Simulation summary

1. the aqueous cleavage of the Si-N bond of Si(NHSiH3)(NH2)2-NH2 (a cluster model of silicon nitride) by HF2⁻ with NH4⁺, 3 further explicit waters, etchant at 1 mol/L, its parts already together, associative path: r2SCAN-D4/SMD//B3LYP-D4 (remark: this method missed its lab check; the change with temperature is unreliable; ωB97M-V's Si-N barriers are far below those from measured etch rates) log10 of the per-bond transition state theory rate in s⁻¹ at 80 °C with 1 M preformed etchant complex 8.5
2. reaction Al(N(CH3)2)(dmap)* → Al(dmap)* + N(CH3)2* on Al/Cu-terminated θ-CuAl2(101), dmap: 1-dimethylamino-2-propoxide: rev-vdW-DF2 (remark: this method puts whole depositions too far uphill) reaction energy for separately adsorbed reactants and products 0.02 eV
3. a-Y2O3, one Ar atom: r2SCAN on r2SCAN+rVV10 geometries (remark: not checked against measurements; a learned potential made the glass) binding energy at the deepest site in the host (free gas as zero, negative if bound, median across 5 cells) 1.37 eV
4. clean TiN(100), C atom (bonded to 2 H, N and C; C-N 1.45 Å, C-C 1.53 Å) of intact adsorbed Hf(NEtMe)4, coverage 0.56 per nm²: PBEsol ΔSCF on r2SCAN+rVV10 geometries (remark: not checked against measurements; the hole is probably overscreened in this small cell; a charge-transfer final state, so the main line may lie higher) core-level C 1s binding-energy shift (relative to C bonded to 2 H, N and C in gaseous Hf(NEtMe)4, after adding the adsorbate-free surface's work function) -1.10 eV
5. LaF3(0001), ligand transfer F* + Ga(CH3)3 → CH3* + GaF(CH3)2, which hands CH3 to a top La atom (originally bonded to 9 F), 1.33 nm² cell: rev-vdW-DF2//r2SCAN+rVV10 (remark: r2SCAN+rVV10 missed its lab check on barriers; a higher saddle may lie on the way; a lower path may exist; the ligand ends on another atom) highest overall barrier between any state and a later state, with the desorption step counted 2.38 eV
6. penetration of atomic boron into the silicon-terminated (111) surface of NiSi2, 2.0 B atoms/nm², from its most stable site on the surface to that up to 2.58 Å deep: rev-vdW-DF2 (remark: not checked against measurements; a lower route may have been missed; the saddle leads to a state with a displaced host atom) overall activation energy (no ZPE) 0.80 eV
7. bare InP(110), Si atom (in ClH2Si; bonded to 2 H and Cl, and to P of the surface) of reacted SiH2Cl2 (split into ClH2Si (on P) and Cl (on In)), coverage 0.68 per nm²: r2SCAN ΔSCF on r2SCAN+rVV10 geometries (remark: its lab check passed, but had no case like this; other products may be lower) binding energy Eb of the silicon 2p3/2 level with respect to the vacuum level of the surface without adsorbates (calibrated to one measured line) 106.52 eV
8. the third transition state in the aqueous cleavage of the W-O bond of WO2(OH)-OWO2OH (a cluster model of WO3) by HF2⁻, 6 further explicit waters, etchant at 1 mol/L, a path on which the metal first binds the new group; at this point: W-O breaks: ωB97M-V/SMD//B3LYP-D4 W–O(leaving group) Wiberg bond index 0.04, IAO net charge q(W) of the central atom 2.14 e, partial charge on the leaving oxygen from intrinsic atomic orbital analysis -0.75 e
9. AlN(10-10) slab with a single H adsorbed on every top-layer N and a single NH2 on every top-layer Al, band of the bend of NH bonded to three Al (the 3rd highest in wavenumber of 4 such; 2 modes per cell) at the reacting site before the step N-H* + N-Hf(NH2)3* → (N)2Hf(NH2)2* + NH3 (earlier: HfCl4 binds at N-H and loses Cl as HCl, then NH3 replaces the grafted group's Cl with NH2, releasing HCl (three times)), 0.9 nm² cell: r2SCAN+rVV10 intensity-weighted average harmonic wavenumber 930 cm⁻¹, harmonic wavenumber ν̃ of the deuterated analogue (D instead of H) 745 cm⁻¹
10. hafnium zirconate (HfZrO4) in Pc, Y_Hf-Ti_Hf, polar orthorhombic phase, Hf and Zr in alternate (001) planes, charge 0, spin 1/2, about C1 symmetry, nucleus: Zr with 7 O at 2.03 to 2.29 Å, 2.27 Å from the atom with the most spin: DD-PBE0 on HSE06 geometries (remark: not checked against measurements; a lower, rearranged state exists) ⁹¹Zr quadrupole coupling constant CQ -35.3 MHz
11. product complex of TaBr5 + Al(N(CH3)2)3 = Ta(N(CH3)2)Br4 + Al(N(CH3)2)2Br (gas-phase ligand exchange), singlet: PBE0-D3(BJ)//ωB97X-D3(BJ) (remark: not checked against measurements) relative enthalpy ΔH at 298 K (isolated reactants taken as zero) -210.6 kJ mol⁻¹
12. hydroxylated HfO2(-111) of the monoclinic phase, with 2.3 terminal and 2.3 bridging OH groups and 2.3 H2O per nm², reaction O-H* + SiCl4 → O-SiCl3* + HCl (first ligand exchange), 1.31 nm² cell: r2SCAN+rVV10 (remark: other bonds change too) new Si-O bond length in the product 1.57 Å
13. amorphous In-Ga-O with In:Ga = 2:1, O atom (bonded to 2 In and 2 Ga; 3.38 Å from the defect) at an O vacancy holding one H (charge -1; as H on metal; the missing O was bonded to 4 In; nearest metals In at 2.0 Å, In at 2.2 Å, In at 2.4 Å, In at 2.6 Å and Ga at 3.4 Å): HSE06 on r2SCAN geometries (remark: such values missed their lab check; a learned potential made the glass; it may ionize in a larger cell; metals trap two of the electrons, and in HSE06 such forms are almost never as stable as charge +1; includes a lasting rearrangement of the glass; the sign means little, as η is near 1) ¹⁷O quadrupole coupling C_Q (eQV_zz/h) -3.10 MHz
14. bilayer of SnSSe (Se-Sn-S from the bottom) on SnSSe (S-Sn-Se from the bottom) sliding from AbC AcB to AbC BaC stacking, sites lettered from the bottom, anions in capitals: rev-vdW-DF2 (remark: not checked against measurements) a (fixed at the monolayer value) 3.758 Å, change in the potential step ΔV = V(vacuum above) − V(vacuum below) -26.4 mV, reversible 2D polarisation P⊥ (half the absolute change in perpendicular dipole moment per unit area) 0.117 pC/m, C11 component of the monolayer's 2D stiffness tensor 66.6 N/m, C12 component of the monolayer's 2D stiffness tensor 16.1 N/m
15. moly disilicide (MoSi2) in I4/mmm, disorder due to antisite defects, long-range order parameter 0.50, where 1 is ordered and 0 random, begun with parallel moments: DFT-PBEsol (remark: run without spin, though such a defect may be magnetic; the lattice partly rebuilt itself on relaxing; a cell changed shape, which a film might not allow; relaxed without spin) approximate Mo share of the projected DOS at the Fermi level 82 %, approximate Si share of the projected DOS at the Fermi level 18 %
16. amorphous Ga-Zn oxide (Ga:Zn = 5:1), O atom (bonded to 2 Ga and 1 Zn; 2.73 Å from the defect) at interstitial H (charge +1; as a hydroxyl; nearest metals Ga at 2.3 Å, Zn at 2.3 Å, Ga at 2.6 Å, Ga at 2.7 Å and Ga at 2.8 Å): DFT-r2SCAN (remark: not checked against measurements; a learned potential made the glass; includes a lasting rearrangement of the glass; without the cell's charged background, about 0.2 eV higher per unit of positive charge; with the core hole its sign may differ) initial-state O 1s core-level shift (CLS) from the mean O binding energy in the defect-free film 0.07 eV, initial-state oxygen 1s core-electron binding energy minus that of the same atom without the defect 0.11 eV
17. zirconium monocarbide (ZrC) in Fm-3m, interstitial Zn (Zn_i) diffusion: DFT-r2SCAN Bader charge on Zn in the most stable configuration 0.42 e, m_Zn, lowest-energy state 0 Bohr magnetons, relaxation volume Ω_rel of the lowest-energy state 17.3 Å3, closest Zn-C contact in the lowest-energy structure 2.05 Å, closest Zn-Zr contact in the lowest-energy structure 2.35 Å
18. H loss from cyclo[CH2CH2CH2CH2CH2CH]* to the surface, giving cyclo[CH2CH2CH2CH2CHCH]* + H*, on Si/Ti-terminated Ti5Si3(0001): rev-vdW-DF2 (remark: this method missed its lab check; the program warned about an electronic state) activation energy from the adsorbed reactant 0.96 eV
19. reconstructed, unterminated β-Si3N4(0001) slab, one impact of a neutral 5 eV O atom, incident along the normal, aimed at a point 0.1 Å from the highest Si atom, on a line that passes 0.10 Å from Si 0.6 Å below the top and 1.66 Å from N at the top, slab at 0 K: r2SCAN molecular dynamics (remark: not checked against measurements; one trajectory, not a mean) z_top − z_O for the O that stays, relaxed, with z_top the host's highest atom -0.7 Å, number of unrestored bonds in the slab between the remaining atoms, after relaxing 1, new-bond count of the slab between retained atoms, after relaxing 0.00
20. H2O* → OH* + H* on Ir(111) with 2.5 nm⁻² of preadsorbed N,N'-dimethylacetamidinate, 1.61 nm² cell, Me-amd: N,N'-dimethylacetamidinate: optB88-vdW//rev-vdW-DF2 (remark: the same calculation in rev-vdW-DF2 missed its lab check on clean surfaces' barriers) activation energy from the adsorbed reactant 0.86 eV, reverse reaction barrier with respect to separately adsorbed products 0.59 eV, apparent activation barrier, referenced to the gas-phase reactant 0.24 eV
21. gaseous SiHF2Br, name: bromodifluorosilane: G0W0@ωB97X-D3(BJ)//ωB97X-D3(BJ) (remark: not checked against measurements) EB of occupied level 9 (numbered from the HOMO, degenerate levels grouped) 20.1 eV, EB of occupied level 10 (numbered from the HOMO, degenerate levels grouped) 25.1 eV, EB of occupied level 11 (numbered from the HOMO, degenerate levels grouped) 38.2 eV
22. 2H-MoS2 (P63/mmc) with N on 2.08% of the S sites (7.7×10²⁰ cm⁻³), bulk layered crystal, periodic array of neutral dopants, at the undoped r2SCAN+rVV10 lattice, no spin-orbit coupling: TASK on r2SCAN+rVV10 geometries (remark: not checked against measurements; the band edge that is followed isn't the host's outermost in this method) calculated intrinsic band gap of the host material 1.226 eV
23. 4H-carborundum, Mg_Si-Be_Si, 4H polytype, charge -1, spin 1/2, on the hexagonal site of Si and the hexagonal site of Si, about C1 symmetry: r2SCAN on HSE06 geometries (remark: may be spin-contaminated) net spin magnetization summed over all Be sites -0.02 electrons, net spin magnetization summed over all C sites 0.93 electrons, net spin magnetization summed over all Mg sites 0.07 electrons, net spin magnetization summed over all Si sites 0.01 electrons
24. reaction of adsorbed CH3OH with adsorbed Cl to give adsorbed CH3O and adsorbed HCl on Mo(110) pre-covered with 5.3 Cl atoms per nm², 1.12 nm² cell: r2SCAN+rVV10//rev-vdW-DF2 (remark: the same calculation in rev-vdW-DF2 missed its lab check on clean surfaces' barriers; an adsorbed state may be short-lived; the layer rearranges into a higher form than its reference, and a lower one may exist) reverse reaction barrier with respect to separately adsorbed products 0.32 eV
25. wurtzite GaN in P63mc, Fe on Ga's site next to O on N's site, charge 0, spin 2, about Cs symmetry, nucleus: Ga with 4 N at 1.91 to 1.96 Å, 3.2 Å from the atom with the most spin, mean of 2 alike: DD-PBE0 on HSE06 geometries nuclear quadrupole coupling constant (NQCC) of gallium-69 -9.36 MHz, net spin within the atom's Voronoi cell 0.008 electrons
26. hafnium diboride (HfB2) in P6/mmm, Al in solid solution, rich limits set by the pure elements or spontaneous vacancies, ignoring other compounds: DFT-r2SCAN (remark: not checked against measurements; may not be converged with the cell's size; this route is in doubt) Q_int (equilibrium, Hf-rich, from the most stable site) 11.35 eV, Q_int (equilibrium, B-rich, from the most stable site) 13.21 eV
27. the aqueous equilibrium [Hf(OH)2(H2O)6]²⁺ + C6H6O ⇌ [Hf(C6H5O)(OH)(H2O)6]²⁺ + H2O, ligand, in any protonation state: phenolate: PBE0-D3(BJ)/SMD//B3LYP-D4 with 12 explicit outer waters (remark: not checked against measurements, and ωB97M-V/SMD's mean absolute error on binding constants is 2.5 log units) log_10 K (25 °C) 2.1
28. CO2* → CO* + O* on Rh(100): optB88-vdW//rev-vdW-DF2 (remark: not checked against measurements) reaction energy for separately adsorbed reactants and products -0.71 eV
29. amorphous In-Zn-O with In:Zn = 1:5, Zn atom (bonded to 4 O; 3.18 Å from the defect) at an O vacancy (charge 0; the missing O was bonded to 1 In and 3 Zn; nearest metals Zn at 1.7 Å, Zn at 1.9 Å, Zn at 2.0 Å, In at 2.6 Å and Zn at 3.1 Å): LAK on r2SCAN geometries (remark: such values missed their lab check; a learned potential made the glass; it may ionize in a larger cell; the sign means little, as η is near 1) ⁶⁷Zn quadrupolar coupling constant C_Q -11.0 MHz
30. beta-gallia in C2/m, Si_Ga-Li_Ga, charge +1, at a 4-fold site of Ga, C1 symmetry, local vibrational mode: the 3rd highest of 3, mainly a stretch of O-Si: DFT-r2SCAN (remark: may lie within the host's longitudinal optical band) mode kinetic energy fraction on O at 1.67 Å from the defect's Si 0.63, mode kinetic energy fraction on the defect Si 0.24, mode kinetic energy fraction on O at 1.60 Å from the defect's Si 0.03
31. tungsten(IV) selenide (WSe2) in P63/mmc, 2H polytype, in tension along [10-10], other stresses relaxed: r2SCAN+rVV10 volumetric strain at a tensile strain of 15% 8.9 %, volumetric strain at a tensile strain of 17.5% 10.5 %, volumetric strain at a tensile strain of 20% 12.0 %, volumetric strain at a tensile strain of 22.5% 13.4 %, volumetric strain at a tensile strain of 25% 14.7 %, volumetric strain at a tensile strain of 27.5% 16.3 %
32. bare α-quartz SiO2(0001), closed by siloxane bridges, etch step (*O)2SiF2 + HF(g) + HF(g) → (*O)SiF3 + *OH + HF(g) (HF breaking the Si-O back bond, with a second HF as the proton's relay; once the site has reacted with 2 HF), 1.44 nm² cell: transition-state theory on HSE06-D3(BJ)//r2SCAN+rVV10 with a CCSD(T) cluster correction (remark: r2SCAN+rVV10 missed its lab check on barriers) log10 of the rate constant in s⁻¹ for reaction from the adsorbed state at 25 °C -5.3, log10 of the rate constant in s⁻¹ for reaction from the adsorbed state at 250 °C 1.8, log10 of the rate constant in s⁻¹ for reaction from the adsorbed state at 600 °C 5.5